DFT results

Calculations on O bound to the B vacancy in hexagonal titanium diboride (TiB2) (P6/mmm, no. 191) (O next to 1 B) with RPBE on rescaled r²SCAN geometries (remark: not checked against measurements) yield a binding energy of interstitial O to the vacancy (positive if they attract, without zero-point energy) of 3.17 eV and a binding energy of interstitial O to the vacancy (positive if they attract, with zero-point energy from r2SCAN) of 3.20 eV.
Calculations on O bound to the Ni vacancy in trigonal Ni2Al3 (P-3m1, no. 164) (O next to 4 Al) with PBEsol on rescaled r²SCAN geometries (remark: not checked against measurements) yield a binding energy of interstitial O to the vacancy (positive if they attract, without zero-point energy) of 0.97 eV and a binding energy of interstitial O to the vacancy (positive if they attract, with zero-point energy from r2SCAN) of 0.98 eV.
With r²SCAN+rVV10 on rescaled r²SCAN geometries, we obtain for O trapped at a vacancy of Al in IrAl (Pm-3m) (O next to 4 Al and 1 Ir, one Ir atom moved from its own site to a site of Al) (remark: not checked against measurements; the real crystal is probably full of vacancies, unlike this ideal one) a binding energy of interstitial O to the vacancy (positive if they attract, without zero-point energy) of 0.59 eV and a binding energy of interstitial O to the vacancy (positive if they attract, with zero-point energy from r2SCAN) of 0.62 eV.
With PBEsol on rescaled r²SCAN geometries, we obtain for O bound to the Co vacancy in cubic cobalt aluminide (CoAl) (Pm-3m, no. 221) (O next to 1 Co and 4 Al) (remark: not checked against measurements; run without spin, though r2SCAN would give the crystal moments) a binding energy of interstitial O to the vacancy (positive if they attract, without zero-point energy) of 1.91 eV and a binding energy of interstitial O to the vacancy (positive if they attract, with zero-point energy from r2SCAN) of 1.91 eV.
Calculations on O bound to the Sc vacancy in cubic ScAl (Pm-3m, no. 221) (O next to 2 Al and 3 Sc) with RPBE on rescaled r²SCAN geometries (remark: not checked against measurements; a site further from the vacancy may bind it more) yield a binding energy of interstitial O to the vacancy (positive if they attract, without zero-point energy) of -0.01 eV and a binding energy of interstitial O to the vacancy (positive if they attract, with zero-point energy from r2SCAN) of -0.02 eV.
With PBEsol on rescaled r²SCAN geometries, we obtain for O trapped at a vacancy of Ni in Ni3Si (Pm-3m) (O next to 1 Si and 2 Ni) (remark: not checked against measurements) a binding energy of interstitial O to the vacancy (positive if they attract, without zero-point energy) of 1.52 eV and a binding energy of interstitial O to the vacancy (positive if they attract, with zero-point energy from r2SCAN) of 1.56 eV.
With RPBE on rescaled r²SCAN geometries, we obtain for O bound to the Ti vacancy in orthorhombic titanium disilicide (TiSi2) (Fddd, no. 70) (O next to 2 Si) (remark: not checked against measurements) a binding energy of interstitial O to the vacancy (positive if they attract, without zero-point energy) of 1.54 eV and a binding energy of interstitial O to the vacancy (positive if they attract, with zero-point energy from r2SCAN) of 1.54 eV.
Calculations on O trapped at a vacancy of Al in NiAl (Pm-3m) (O next to 4 Al and 1 Ni, one Ni atom moved from its own site to a site of Al) with RPBE on rescaled r²SCAN geometries (remark: not checked against measurements; the lone vacancy reconstructs, with one Ni atom moved from its own site to a site of Al) yield a binding energy of interstitial O to the vacancy (positive if they attract, without zero-point energy) of 1.35 eV and a binding energy of interstitial O to the vacancy (positive if they attract, with zero-point energy from r2SCAN) of 1.37 eV.
Calculations on O bound to the Ni vacancy in orthorhombic dinickel silicide (Ni2Si) (Pnma, no. 62) (the lowest of the inequivalent Ni sites, O next to 2 Si and 2 Ni) with r²SCAN+rVV10 on rescaled r²SCAN geometries (remark: not checked against measurements; includes the vacancy's move to another kind of site) yield a binding energy of interstitial O to the vacancy (positive if they attract, without zero-point energy) of 1.10 eV and a binding energy of interstitial O to the vacancy (positive if they attract, with zero-point energy from r2SCAN) of 1.10 eV.
With r2SCAN, we obtain for O bound to the N vacancy in hexagonal tantalum nitride (TaN) (P-6m2, no. 187) (O next to 6 Ta and 8 N) (remark: not checked against measurements) a binding energy of interstitial O to the vacancy (positive if they attract, without zero-point energy) of 5.93 eV and a binding energy of interstitial O to the vacancy (positive if they attract, with zero-point energy) of 5.99 eV.
With PBEsol on rescaled r²SCAN geometries, we obtain for vacancy-trapped oxygen in hexagonal hafnium (Hf) (P6_3/mmc, no. 194) (O next to 5 Hf) (remark: not checked against measurements; a site further from the vacancy may bind it more) a binding energy of interstitial O to the vacancy (positive if they attract, without zero-point energy) of 0.05 eV and a binding energy of interstitial O to the vacancy (positive if they attract, with zero-point energy from r2SCAN) of 0.05 eV.
With r²SCAN+rVV10 on rescaled r²SCAN geometries, we obtain for O bound to the Al vacancy in cubic Mo3Al (Pm-3n, no. 223) (O next to 4 Mo) (remark: not checked against measurements) a binding energy of interstitial O to the vacancy (positive if they attract, without zero-point energy) of 1.77 eV and a binding energy of interstitial O to the vacancy (positive if they attract, with zero-point energy from r2SCAN) of 1.80 eV.
With r2SCAN, we obtain for O bound to the Co vacancy in cubic cobalt monosilicide (CoSi) (P2_13, no. 198) (O next to 2 Si and 1 Co) (remark: not checked against measurements) a binding energy of interstitial O to the vacancy (positive if they attract, without zero-point energy) of 1.71 eV and a binding energy of interstitial O to the vacancy (positive if they attract, with zero-point energy) of 1.73 eV.
With r2SCAN, we obtain for vacancy-trapped oxygen in cubic vanadium (V) (Im-3m, no. 229) (O next to 5 V) (remark: not checked against measurements; run without spin, though r2SCAN would give the crystal moments) a binding energy of interstitial O to the vacancy (positive if they attract, without zero-point energy) of 0.37 eV and a binding energy of interstitial O to the vacancy (positive if they attract, with zero-point energy) of 0.38 eV.
Calculations on O trapped at a vacancy of Al in Ru2Al3 (I4/mmm) (the lowest of the inequivalent Al sites, O next to 4 Al and 1 Ru, one Ru atom moved from its own site to a site of Al) with r2SCAN (remark: not checked against measurements) yield a binding energy of interstitial O to the vacancy (positive if they attract, without zero-point energy) of 1.20 eV and a binding energy of interstitial O to the vacancy (positive if they attract, with zero-point energy) of 1.22 eV.
Calculations on O bound to the Al vacancy in tetragonal titanium trialuminide (TiAl3) (I4/mmm, no. 139) (the lowest of the inequivalent Al sites, O next to 2 Al and 2 Ti) with r2SCAN (remark: not checked against measurements) yield a binding energy of interstitial O to the vacancy (positive if they attract, without zero-point energy) of 1.36 eV and a binding energy of interstitial O to the vacancy (positive if they attract, with zero-point energy) of 1.35 eV.
With r²SCAN+rVV10 on rescaled r²SCAN geometries, we obtain for O bound to the Si vacancy in cubic ruthenium monosilicide (RuSi) (Pm-3m, no. 221) (O next to 1 Si) (remark: not checked against measurements) a binding energy of interstitial O to the vacancy (positive if they attract, without zero-point energy) of 1.13 eV and a binding energy of interstitial O to the vacancy (positive if they attract, with zero-point energy from r2SCAN) of 1.12 eV.
With RPBE on rescaled r²SCAN geometries, we obtain for vacancy-trapped oxygen in hexagonal ruthenium (Ru) (P6_3/mmc, no. 194) (O next to 3 Ru) (remark: not checked against measurements) a binding energy of interstitial O to the vacancy (positive if they attract, without zero-point energy) of 2.50 eV and a binding energy of interstitial O to the vacancy (positive if they attract, with zero-point energy from r2SCAN) of 2.53 eV.
Calculations on vacancy-trapped oxygen in cubic nickel (Ni) (Fm-3m, no. 225) (ferromagnetic, O next to 4 Ni) with PBEsol on rescaled RPBE geometries (remark: not checked against measurements) yield a binding energy of interstitial O to the vacancy (positive if they attract, without zero-point energy) of 1.29 eV and a binding energy of interstitial O to the vacancy (positive if they attract, with zero-point energy from RPBE) of 1.32 eV.
Calculations on O bound to the Sc vacancy in cubic scandium trialuminide (Al3Sc) (Pm-3m, no. 221) (O next to 3 Al) with PBEsol on rescaled r²SCAN geometries (remark: not checked against measurements) yield a binding energy of interstitial O to the vacancy (positive if they attract, without zero-point energy) of 0.23 eV and a binding energy of interstitial O to the vacancy (positive if they attract, with zero-point energy from r2SCAN) of 0.23 eV.
Calculations on O bound to the N vacancy in tetragonal TiAlN2 (I4_1/amd, no. 141) (O next to 3 Al and 3 Ti) with r²SCAN+rVV10 on rescaled r²SCAN geometries (remark: not checked against measurements) yield a binding energy of interstitial O to the vacancy (positive if they attract, without zero-point energy) of 6.49 eV and a binding energy of interstitial O to the vacancy (positive if they attract, with zero-point energy from r2SCAN) of 6.50 eV.
With RPBE on rescaled r²SCAN geometries, we obtain for O bound to the Ti vacancy in cubic titanium nitride (TiN) (Fm-3m, no. 225) (O next to 3 Ti and 4 N) (remark: not checked against measurements) a binding energy of interstitial O to the vacancy (positive if they attract, without zero-point energy) of 0.75 eV and a binding energy of interstitial O to the vacancy (positive if they attract, with zero-point energy from r2SCAN) of 0.77 eV.
Calculations on O bound to the Ti vacancy in hexagonal Ti2AlC (P6_3/mmc, no. 194) (O next to 3 Ti, one Al atom moved from its own site to a site of Ti) with r²SCAN+rVV10 on rescaled r²SCAN geometries (remark: not checked against measurements; the lone vacancy reconstructs, with one Al atom moved from its own site to a site of Ti) yield a binding energy of interstitial O to the vacancy (positive if they attract, without zero-point energy) of 0.68 eV and a binding energy of interstitial O to the vacancy (positive if they attract, with zero-point energy from r2SCAN) of 0.68 eV.
Calculations on O bound to the Hf vacancy in cubic hafnium nitride (HfN) (Fm-3m, no. 225) (O next to 3 Hf and 4 N) with RPBE on rescaled r²SCAN geometries (remark: not checked against measurements; a site further from the vacancy may bind it more) yield a binding energy of interstitial O to the vacancy (positive if they attract, without zero-point energy) of 0.11 eV and a binding energy of interstitial O to the vacancy (positive if they attract, with zero-point energy from r2SCAN) of 0.13 eV.
With PBEsol on rescaled r²SCAN geometries, we obtain for O bound to the Al vacancy in cubic ruthenium aluminide (RuAl) (Pm-3m, no. 221) (O next to 2 Al and 2 Ru, one Ru atom moved from its own site to a site of Al) (remark: not checked against measurements; the lone vacancy reconstructs, with one Ru atom moved from its own site to a site of Al) a binding energy of interstitial O to the vacancy (positive if they attract, without zero-point energy) of 0.97 eV and a binding energy of interstitial O to the vacancy (positive if they attract, with zero-point energy from r2SCAN) of 0.99 eV.
Calculations on O bound to the Si vacancy in orthorhombic titanium monosilicide (TiSi) (Pnma, no. 62) (O next to 5 Ti) with r2SCAN (remark: not checked against measurements) yield a binding energy of interstitial O to the vacancy (positive if they attract, without zero-point energy) of 3.22 eV and a binding energy of interstitial O to the vacancy (positive if they attract, with zero-point energy) of 3.24 eV.
Calculations on O trapped at a vacancy of Pd in Pd2Si (P-62m) (the lowest of the inequivalent Pd sites, O next to 2 Si) with PBEsol on rescaled r²SCAN geometries (remark: not checked against measurements; the whole cell distorts, so it may depend much on the cell's size) yield a binding energy of interstitial O to the vacancy (positive if they attract, without zero-point energy) of 1.13 eV and a binding energy of interstitial O to the vacancy (positive if they attract, with zero-point energy from r2SCAN) of 1.12 eV.
With r2SCAN, we obtain for O bound to the Ir vacancy in orthorhombic iridium monosilicide (IrSi) (Pnma, no. 62) (O next to 2 Si and 1 Ir) (remark: not checked against measurements) a binding energy of interstitial O to the vacancy (positive if they attract, without zero-point energy) of 2.37 eV and a binding energy of interstitial O to the vacancy (positive if they attract, with zero-point energy) of 2.37 eV.
With r²SCAN+rVV10 on rescaled r²SCAN geometries, we obtain for O bound to the Ti vacancy in tetragonal titanium aluminide (TiAl) (P4/mmm, no. 123) (O next to 2 Al and 3 Ti) (remark: not checked against measurements; run without spin, though r2SCAN would give the crystal moments) a binding energy of interstitial O to the vacancy (positive if they attract, without zero-point energy) of 0.50 eV and a binding energy of interstitial O to the vacancy (positive if they attract, with zero-point energy from r2SCAN) of 0.52 eV.